First-principles data

We ran Boltzmann equation in the hybrid HSE06, with O's mass set to 4 on cubic barium metastannate (temperature: 300, grain: 20, mass of: O, mass: 4.0) and found that its proportion of lattice thermal conductivity due to interband phonon tunnelling at 300 K (Boltzmann transport, HSE06, modified mass for one element) is 3.18 %, its Γ_4ph/Γ_total of heat-carrying modes (300 K, BTE, HSE06, modified mass for one element) is 9.6 %, its Λ50% of κL accumulation (300 K, BTE, HSE06, one element's mass changed) is 17.3 nm, its lattice thermal conductivity along the a axis at 300 K from the Boltzmann transport equation using HSE06, with the mass of one element altered is 12.82 W m-1 K-1, its b-axis lattice thermal conductivity κ_lat at 300 K with mass substitution on one element (HSE06, phonon BTE) is 12.82 W m-1 K-1 and its HSE06 phonon thermal conductivity in the c direction at 300 K from the Boltzmann transport equation with the mass of one atomic species changed is 12.82 W m-1 K-1.
We ran Boltzmann equation in the hybrid HSE06, with Zn's mass set to 9 on HfZnN2 (P3m1, No. 156) (temperature: 300, mass of: Zn, mass: 9.0) and found that its proportion of lattice thermal conductivity due to interband phonon tunnelling at 300 K (Boltzmann transport, HSE06, modified mass for one element) is 1.31 %, its Γ_4ph/Γ_total of heat-carrying modes (300 K, BTE, HSE06, modified mass for one element) is 7.9 %, its Λ50% of κL accumulation (300 K, BTE, HSE06, one element's mass changed) is 70.3 nm, its lattice thermal conductivity along the a axis at 300 K from the Boltzmann transport equation using HSE06, with the mass of one element altered is 18.66 W m-1 K-1, its b-axis lattice thermal conductivity κ_lat at 300 K with mass substitution on one element (HSE06, phonon BTE) is 18.66 W m-1 K-1 and its HSE06 phonon thermal conductivity in the c direction at 300 K from the Boltzmann transport equation with the mass of one atomic species changed is 15.75 W m-1 K-1.
We ran Boltzmann equation in the hybrid HSE06, with Pt's mass set to 69.7 on Pt2Ga2O7 (C2/m) (temperature: 300, mass of: Pt, mass: 69.7) and found that its proportion of lattice thermal conductivity due to interband phonon tunnelling at 300 K (Boltzmann transport, HSE06, modified mass for one element) is 1.68 %, its Γ_4ph/Γ_total of heat-carrying modes (300 K, BTE, HSE06, modified mass for one element) is 5.3 %, its Λ50% of κL accumulation (300 K, BTE, HSE06, one element's mass changed) is 62.7 nm, its lattice thermal conductivity along the a axis at 300 K from the Boltzmann transport equation using HSE06, with the mass of one element altered is 4.61 W m-1 K-1, its b-axis lattice thermal conductivity κ_lat at 300 K with mass substitution on one element (HSE06, phonon BTE) is 42.42 W m-1 K-1 and its HSE06 phonon thermal conductivity in the c direction at 300 K from the Boltzmann transport equation with the mass of one atomic species changed is 15.63 W m-1 K-1.